interstitial H near the interface of HfO2/SiO2 on Si(110), 1.2 Å into the Si from interface 1, the upper (110) face of Si against SiO2, bonded to 1 O at charge +1, bonded to 1 Si at charge -1; HISS (remark: one site in one model; its depth differs with its charge; the same calculation in HSE06 missed its lab check); ε(+1/-1) − E_VBM, Si 1.24 eV
interstitial O near the SiO₂/Si(110) interface, 1.2 Å on the Si side of interface 2, coordinated by 2 Si at charge 0 and by 2 Si at charge -2; TASK (remark: one site in one model; one charge is only metastable; its rebonding leaves an atom further out short of a bond; a charge may be bound only by the small cell; the same calculation in HSE06 missed its lab check); ε(0/-1) − E_VBM, Si 3.82 eV